Simulation summary

We ran r2SCAN on CeBC (space group C2/m) and found that its total magnetic moment per atom is 0.00 Bohr magnetons per atom. We ran optB86b-vdW on Ca$_2$PdBr$_2$ (calcium palladium bromide) (space group P$\bar{3}$m1) and found that its total magnetic moment per atom is 0.00 Bohr magnetons per atom. We ran r2SCAN+U on NiFe$_2$O$_4$ (nickel iron oxide) (space group R3m) and found that its total magnetic moment per atom is 0.71 Bohr magnetons per atom. In the lab, NiFe2O4 (inverse spinel, Fd-3m) shows a saturation moment per atom of 0.329 μB (0 K). We ran r2SCAN+D3 on La$_2$AuI$_2$ (lanthanum gold iodide) (space group R$\bar{3}$m) and found that its total magnetic moment per atom is 0.15 Bohr magnetons per atom. When LuBiCl6 (space group Pmn21) is calculated with r2SCAN+rVV10, the total magnetic moment per atom is 0.00 Bohr magnetons per atom. When MgMnN$_2$ (magnesium manganese nitride) (space group Pnma) is calculated with r2SCAN, the total magnetic moment per atom is 0.00 Bohr magnetons per atom. We ran r2SCAN+rVV10 on Ba$_3$Zr$_2$O$_9$ (space group Cmc2$_1$) and found that its total magnetic moment per atom is 0.00 Bohr magnetons per atom. When Rb$_2$OsO$_5$ (rubidium osmium oxide) (space group I4mm) is calculated with PBE, the total magnetic moment per atom is 0.00 Bohr magnetons per atom. When Al$_2$BiAsO$_6$ (space group P$\bar{3}$) is calculated with r2SCAN+rVV10, the total magnetic moment per atom is 0.00 Bohr magnetons per atom. When Li$_7$SbS$_2$ (space group I4$_1$md) is calculated with PBE, the total magnetic moment per atom is 0.00 Bohr magnetons per atom. We ran r2SCAN on Zr$_3$Ni$_2$CuAl$_3$ intermetallic (space group P$\bar{6}$2m) and found that its total magnetic moment per atom is 0.00 Bohr magnetons per atom. When CsLuHfO$_4$ (cesium lutetium hafnium oxide) (space group P2/c) is calculated with r2SCAN, the total magnetic moment per atom is 0.00 Bohr magnetons per atom. We ran r2SCAN on Li3Ni2O5 (space group C2/m) and found that its total magnetic moment per atom is 0.00 Bohr magnetons per atom. When BeBaGeO$_4$ (space group Cm) is calculated with r2SCAN, the total magnetic moment per atom is 0.00 Bohr magnetons per atom. We ran rev-vdW-DF2 on ThTe$_3$ (thorium telluride) (space group P2$_1$/m) and found that its total magnetic moment per atom is 0.00 Bohr magnetons per atom. When Cs$_2$TlLuF$_6$ (cesium thallium lutetium fluoride) (space group Fm$\bar{3}$m) is calculated with r2SCAN+rVV10, the total magnetic moment per atom is 0.00 Bohr magnetons per atom.